First-principles data

PBE gives Sn substituting for Mo (Sn_Mo) in hexagonal ordered W₀.₅Mo₀.₅N (space group P6₃/mmc) (doped with 25% tin) an avg. dopant–NN distance (6 neighbors) of 2.687 Å and a relative change in volume per atom of 7.782 %.
r2SCAN gives Bi substituting for W (Bi_W) (site 1 of 7) in monoclinic TaW₇N₈ (space group Pm) (substituted fraction x = 1/14) an avg. dopant–NN distance (6 neighbors) of 2.850 Å and a relative change in volume per atom of 13.62 %.
PBE gives Cu substituting for Pb (Cu_Pb) (site 3 of 3) in trigonal Pb₆S₅Se (space group P3̄m1) (doped with 16.7% copper) an avg. dopant–NN distance (6 neighbors) of 2.867 Å and a relative change in volume per atom of -4.458 %.
r2SCAN+rVV10 gives Sb substituting for Mo (Sb_Mo) (next to 6 Te) in trigonal Mo₄SSe₃Te₄ (space group P3m1) (substituted fraction x = 1/16) (remark: doubtful: the result may have an error that comes from the set-up or the analysis) an avg. dopant–NN distance (6 neighbors) of 2.940 Å.
r2SCAN predicts that P substituting for Se (P_Se) in triclinic ordered PbSe₀.₅Te₀.₅ (space group P1̄) (substituted fraction x = 1/8) has an avg. dopant–NN distance (6 neighbors) of 2.954 Å.
r2SCAN gives Sb substituting for Sn (Sb_Sn) (next to 6 S) in rhombohedral ordered SnS₁.₅Se₀.₅ (space group R3̄m) (doped with 6.25% antimony) (remark: doubtful: the k-mesh, or the interpolation on it, may be too coarse) an avg. dopant–NN distance (6 neighbors) of 2.577 Å and a relative change in volume per atom of -0.238 %.
PBEsol predicts that Sb substituting for Te in Ge2SeTe (space group Cm) (11.1% Sb) has an avg. dopant–NN distance (6 neighbors) of 2.872 Å.
r2SCAN gives O substituting for N (O_N) (site 2 of 7) in rhombohedral Sc₂In₃Al₂N₇ (space group R3m) (doped with 14.3% oxygen) (remark: doubtful: the result may have an error that comes from the set-up or the analysis) an avg. dopant–NN distance (6 neighbors) of 2.363 Å.